DFT results

| crystal | symmetry | system | functional | remark | result |
|---|---|---|---|---|---|
| AgIn(Te₀.₇₅S₀.₂₅)₂ | I4̄2d, tetragonal | disordered solid solution | r²SCAN+rVV10 | - | mixing energy 16.7 meV/atom; interaction parameter 0.178 eV per shared site; density 5.80 g/cm³; volume above Vegard's law -0.5 % |
| strontium thiogallate (010) | Cccm, orthorhombic | terminated by a half-occupied layer of Sr over S, from the bulk band edges | DFT (r2SCAN) | - | electron affinity 1.46 eV |
| low quartz (silicon dioxide) | - | gallium substitutional on silicon | r²SCAN with HSE06 band edges | further charges may be stable | transition level above valence band (0/-1) 2.59 eV; transition level below conduction band (0/-1) 5.19 eV |
| copper(II) molybdate-III (111) | - | terminated by 2 O over O, from the bulk band edges | DFT (r2SCAN) | - | electron affinity 5.64 eV |
| Be₂Ge₂As₃P | C2, monoclinic | carbon substitutional on phosphorus, at the defect's most favorable μ limit | r²SCAN with HSE06 band edges | - | formation energy with Fermi level at valence band top (charge 0) 2.35 eV; formation energy with Fermi level at valence band top (charge -1) 2.38 eV |
| Mg2Si | Fm-3m | interstitial Si | r²SCAN with HSE06 band edges | further charges may be stable | transition level above valence band (+2/+1) 0.41 eV; transition level below conduction band (+2/+1) 0.16 eV; transition level above valence band (+1/0) 0.56 eV; transition level below conduction band (+1/0) 0.00 eV |
| Ba₄Sr₈Ca intermetallic | R3̄m, rhombohedral | (0001) slab, terminated by a half-occupied layer of Ca over Sr | DFT (r2SCAN) | - | surface energy 0.46 J/m² |
| Au₂In intermetallic | I4/mmm, tetragonal | (101) slab, terminated by a half-occupied layer of In over Au | DFT (r2SCAN) | - | work function 4.77 eV |
| Sc2In4O9 | P-3c1 | Mg on Sc's site | hybrid DFT (HSE06) | further charges may be stable | transition level above valence band (0/-1) 0.63 eV; transition level below conduction band (0/-1) 3.38 eV |
| nickel dioxide (0001) | P6₃mc, hexagonal | terminated by O over Ni, from the bulk band edges | r²SCAN+U+rVV10 | - | ionization potential 8.78 eV |
| europium gold germanide Eu₂AuGe₃ | Fmmm, orthorhombic | (001) slab, terminated by 2 Eu over AuGe | DFT (r2SCAN) | - | work function 2.36 eV |
| scandium aluminum nitride ScAl₃N₄ | Cm, monoclinic | vacancy on the nitrogen sublattice, on the 2a site, fractional coordinates 0.3, 0, 0.29 | r²SCAN with HSE06 band edges | further charges may be stable | emission width at 300 K (electron capture at charge +2) 0.55 eV |